crystal & symmetry & case & theory & remark & result \\
\hline
N/Nb(110) & - & most favorable site, 1.6 N atoms nm⁻² & rev-vdW-DF2 & - & frequency ν of the softest of the three localized N modes with the host held fixed 293 1/cm; second lowest of the three N normal-mode frequencies in a rigid host 431 1/cm; N local vibrational mode (LVM) frequency, highest of three, host frozen 687 1/cm \\
amorphous LaAlO3 & - & reaction La-O + H2 → La-H + H-O of one molecule with one La-O bond, at one 2.4 Å bond picked for a low transition state, with the attacked La bonded to 7 O, and the leaving O to 1 Al and 2 La at angles of 102° and 125° to the bond & r2SCAN+rVV10 & a learned potential made the glass & calculated Eg(Γ) before the molecule arrives 4.14 eV; calculated Γ-point band gap of the supercell in the pre-reaction complex 4.18 eV; calculated Γ-point band gap of the cell at the transition state 4.14 eV; calculated Eg (supercell, Γ, product state) 4.00 eV \\
α-cristobalite SiO₂(101) surface with 4.9 single silanol groups/nm² & - & reaction O-ZnCl* + H2O → O-Zn(OH)* + HCl (co-reactant's ligand exchange; following O-H* + ZnCl2 → O-ZnCl* + HCl; the grafted Zn is bonded to one O and one OH of the surface), slab area 1.63 nm² per cell & transition-state theory on HSE06-D3(BJ)//r2SCAN+rVV10 with a CCSD(T) cluster correction & r2SCAN+rVV10 missed its lab check on barriers; the products lie above the transition state & log10(r/s⁻¹) per free site from the gas at 1 Torr and 300 °C -3.3; log10(r/s⁻¹) per free site from the gas at 1 Torr and 400 °C -2.5; base-10 logarithm of the forward reaction rate constant (s⁻¹) from the adsorbed complex at 100 °C -8.9; base-10 logarithm of the forward reaction rate constant (s⁻¹) from the adsorbed complex at 200 °C -4.5; base-10 logarithm of the forward reaction rate constant (s⁻¹) from the adsorbed complex at 300 °C -1.6; base-10 logarithm of the forward reaction rate constant (s⁻¹) from the adsorbed complex at 400 °C 0.4 \\
GaN(0001) with 0.75 ML OH and 0.25 ML H₂O together capping every top Ga atom & - & Cl atom (in Cl5Si2; bonded to Si; one of 5 alike) of the adsorbed product of the step O-H* + Si2Cl6 → O-Si(SiCl3)Cl2* + HCl (SiCl3 = trichlorosilyl), areal coverage of 0.95 per square nanometer & PBEsol ΔSCF on r2SCAN+rVV10 geometries & its lab check passed, but had no case like this; the slab has an unscreened polarization field; the surface is metastable, as it has a lower form; the slab's own field lowers the top's lines by roughly 0.2 eV against the substrate's; the product may have lower forms & binding energy Eb of the chlorine 2p3/2 level with respect to the vacuum level of the surface without adsorbates (calibrated to one measured line) 204.64 eV \\
m-phase HfO₂(001) contacted on both sides by Ti₃AlC(001) & - & added N atom (bonded to 1 Al at 1.93 Å, 2 Hf at 2.05 to 2.06 Å and 1 Ti at 2.23 Å; 1.7 Å into the monoclinic HfO2(001) from the electrode's outer plane) at N on O's site (1.7 Å into the monoclinic HfO2(001) from the electrode's outer plane) in a stack & r²SCAN & one small model of the interface; atoms move off their sites; the stack's own moments are left out & ground-state QTAIM charge of N -2.01 e; number of screening electrons drawn onto the core-hole atom in states within roughly 1 eV of the Fermi energy -0.01 \\
amorphous In-Ga-Zn-O (In:Ga:Zn = 2:1:2) & - & Ga atom (bonded to 4 O; to 5 O without the defect; 2.07 Å from the defect) at an O vacancy (charge +2; the missing O was bonded to 1 In, 1 Ga and 2 Zn; nearest metals Ga at 2.1 Å, Zn at 2.4 Å, In at 2.6 Å, Zn at 2.8 Å and In at 3.1 Å) & r²SCAN & not checked against measurements; a learned potential made the glass; includes a lasting rearrangement of the glass; without the cell's charged background, about 0.2 eV higher per unit of positive charge; with the core hole its sign may differ & initial-state contribution to the Ga 1s binding energy shift from the average over Ga atoms in the defect-free film 0.46 eV; initial-state chemical shift of the Ga 1s XPS binding energy from the same atom's defect-free value 0.39 eV \\
HfZrO4 & Cmmm & interstitial Au & r²SCAN & - & Bader charge on Au for defect charge state q = +5 1.59 e; Bader charge on Au for defect charge state q = +4 1.28 e; Bader charge on Au for defect charge state q = +3 1.04 e; Bader charge on Au for defect charge state q = +1 0.29 e; Bader charge on Au for defect charge state q = -1 -0.51 e \\
diamond-structure Si (Fd-3m) in which Cd replaces 1.56% of the atoms (N_Cd = 7.7×10²⁰ cm⁻³) & - & neutral dopants on a regular lattice, r2SCAN cell of the dopant-free crystal, SOC off & TASK on r2SCAN geometries & not checked against measurements; its carriers are neither clearly free nor bound; the valence band edge is ill-defined & ΔE_VBM (doped − undoped, lowest sublevel, minority spin) -0.449 eV; share of the valence-band-edge spectral weight in its lowest-energy split component (minority spin) 42 %; ΔE on doping, 2nd-lowest split VBM level (minority spin) 0.538 eV; spectral weight of the second-lowest minority-spin level derived from the valence-band edge 56 % \\
SiH₃SiH₂ on CH₃-covered, Si-terminated NbSi₂(10-12) (CH₃ coverage 7.8 nm⁻²) & - & cell cross-section 1.53 nm^2 & RPBE//rev-vdW-DF2 & the same calculation in rev-vdW-DF2 missed its lab check on clean surfaces; the surface itself rearranges; the layer rearranges into a higher form than its reference, and a lower one may exist; may include a further rebuilding of the surface & formation energy with SiH₄(g) and H₂(g) as reference states 0.70 eV \\
reaction Ti(N(CH3)2)3(Cp)* → Ti(cyclo[CCHCHCHCH])(N(CH3)2)3* + H* on Si-terminated C54-TiSi2(111) precovered with 7.7 CH3 per nm² & - & cell cross-section 1.82 nm^2 & optB88-vdW//rev-vdW-DF2 & the same calculation in rev-vdW-DF2 missed its lab check on clean surfaces' barriers; the surface itself rearranges; an adsorbed state may be short-lived; the barrier may be too high, as the path starts above the reactants' lowest state; the layer rearranges into a higher form than its reference, and a lower one may exist & transition-state energy relative to the adsorbed reactant 3.08 eV \\
fifth transition state in the aqueous cleavage of the Si-O bond of SiF3-OSi(OH)3 (a cluster model of SiO2) by F⁻ & - & 6 further explicit waters, etchant at 1 mol/L, associative path; at this point: Si-O breaks & B3LYP-D4/C-PCM & - & distance between the central Si and the leaving O 2.490 angstrom; magnitude of the imaginary wavenumber 66 1/cm \\
rearranged form of amorphous HfO2 with F, then modified (O replaced by 2 F: 5.0 per nm²) & - & recoil ejection of HfF5 from the surface, 7.741 eV outward recoil normal to the surface applied to all of HfF₅ including shared ligands, one trajectory, 2 Hf-F and 4 F-Hf bonds to the surface, Hf 1.82 Å below the highest atom, A = 1.19 nm², T = 0 K & r2SCAN molecular dynamics & may be off, as the trajectory didn't conserve energy well; a learned potential made the glass & change in potential energy ΔU at t = 23.04 fs 1.54 eV; change in potential energy ΔU at t = 53.04 fs 2.92 eV; change in potential energy ΔU at t = 89.04 fs 4.47 eV; change in potential energy ΔU at t = 140.04 fs 5.38 eV; change in potential energy ΔU at t = 212.04 fs 5.11 eV; change in potential energy ΔU at t = 314.03 fs 5.41 eV \\
Ru(0001), with a quarter layer of O in hcp hollows (2×2) & - & band of the bend of CH bonded to two C and Ru (the 2nd highest in wavenumber of 5 such; 2 modes per cell) at the reacting site after the step RuCp2 → C10H9Ru* + H* (RuCp2 dissociates at a C-H bond of a ring), supercell cross-section 1.0 nm² & r2SCAN+rVV10 & such values missed their lab check in r2SCAN+rVV10; the product may have lower forms & mean harmonic wavenumber weighted by IR intensity 1266 1/cm; harmonic vibrational frequency upon H-to-D isotopic substitution 1078 1/cm \\
InP & F-43m & ordered alloy with Bi on 1 of 8 P sites, neutral In8P7Bi cell of symmetry F-43m, in shear on (111) along [11-2], other stresses relaxed & r²SCAN & on a coarse k-mesh that may miss the band edges & HOMO–LUMO gap at the maximum r2SCAN stress (zero if the dopant introduces carriers) 0.07 eV \\
the reaction Si3H8* → SiH3SiH2SiH2* + H* on Si-terminated IrSi(011) (axes b < a < c) precovered with 8.9 Cl per nm² & - & 1.57 nm² cell & optB88-vdW//rev-vdW-DF2 & not checked against measurements & ΔE_rxn (species adsorbed separately) -0.91 eV \\
MgZn3Se4 & P-43m & C on Zn's site, an ordered alloy & r²SCAN & - & distance between C and its nearest neighbor Se in the -3 charge state 1.89 angstrom; off-centre displacement of the C atom at charge -3 2.40 angstrom \\
amorphous In-Ga-Zn-O (In:Ga:Zn = 5:1:6) & - & Zn atom (neighbours O at 1.90, 1.98 and 2.01 Å; nearest metal Zn at 2.72 Å; 1.9 Å from the defect) with the most spin in its sphere at an O vacancy with one H 4.0 Å away (charge 0; as H on metal; the missing O was bonded to 4 Zn; the metals nearest to the vacant site are Zn at 1.7 Å, Zn at 1.9 Å, Zn at 2.0 Å, In at 2.5 Å and Zn at 3.2 Å) & HSE06 on r2SCAN geometries & a learned potential made the glass; it may ionize in a larger cell; this form is never the stable one in HSE06 & spin-up minus spin-down s-electron count in the atomic PAW sphere 0.060 electrons; p-projected spin density integrated over the atomic PAW sphere 0.054 electrons; local d spin magnetization in the PAW sphere 0.003 electrons \\
the aqueous reaction SiH2F(SiH3) + H2O2 → H2O + SiHF(OH)(SiH3) & - & undissociated molecules at 1 mol/L in pure water, no explicit solvent & PBE0-D3(BJ)/SMD//B3LYP-D4 & checked against only a few measurements & ΔG_rxn at 25 °C -432.0 kJ/mol \\
the gas-phase dissociation SeCl(OSiMe3)⁺ → SeCl + OSiMe3⁺ (rearranged) & - & - & ωB97M-V//ωB97X-D3(BJ) & not checked against measurements & dissociation energy at 0 K 0.58 eV \\
ligand redistribution SiHCl(CH₃)₂(g) + Al(CH₃)₃(g) → SiH(CH₃)₃(g) + Al(CH₃)₂Cl(g) & - & - & transition-state theory with Eckart tunneling on PW6B95-D3(BJ)//ωB97X-D3(BJ) & not checked against measurements & base-10 logarithm of the limiting high-pressure rate constant k∞ in cm³ molecule⁻¹ s⁻¹ at 100 °C -25.6; base-10 logarithm of the limiting high-pressure rate constant k∞ in cm³ molecule⁻¹ s⁻¹ at 200 °C -23.4; base-10 logarithm of the limiting high-pressure rate constant k∞ in cm³ molecule⁻¹ s⁻¹ at 300 °C -21.9; base-10 logarithm of the limiting high-pressure rate constant k∞ in cm³ molecule⁻¹ s⁻¹ at 400 °C -20.9 \\
chlorine transfer to the surface (MoO₂Cl₂* → MoO₂Cl* + Cl*) on tetragonal MoSi₂(112) with Si termination and an initial Cl adatom density of 8.1 nm⁻² & - & cell cross-section 1.24 nm^2 & rev-vdW-DF2 & this method missed its lab check on clean surfaces' barriers; the layer has a lower arrangement that the search missed; the surface itself rearranges; the layer rearranges into a higher form than its reference, and a lower one may exist; may include a further rebuilding of the surface; any barrier to entering the layer is left out; no saddle was found on the path & apparent activation energy along the proposed path, relative to the reactant in the gas phase -0.60 eV \\
rutile TiO₂ & P4₂/mnm, #136 & platinum substitutional on titanium, charge 0, atom: O with 2 Ti at 1.95 to 1.96 Å and 1 Pt at 1.98 Å, 2.0 Å from the defect & PBEsol ΔSCF on r2SCAN geometries & such values missed their lab check & ΔBE(O 1s) vs. defect-free bulk 0.42 eV \\
4-atom zinc nucleus on the surface of monolayer MoS₂ & - & most favorable adsorption geometry found, cluster unreacted with the surface & HSE06+D3(BJ)//r2SCAN+rVV10 & the same calculation in r2SCAN+rVV10 missed its lab check & −E_form per atom of the adsorbed cluster, relative to isolated adatoms (positive = stable) 0.08 eV; Eb = (E_slab + n E_atom − E_cluster/slab)/n 0.49 eV; energy to split into supported clusters of 2 and 2 atoms 0.52 eV \\
zincblende GaP & - & mercury substitutional on gallium, charge 0, spin 1/2, about Cs symmetry, nucleus: P with 4 Ga at 2.35 to 2.37 Å, 3.76 Å from the atom with the most spin & r2SCAN on HSE06 geometries & probably depends on the cell's size; sensitive to the k-mesh & spin-up minus spin-down electron count in the atom's Voronoi cell 0.026 electrons \\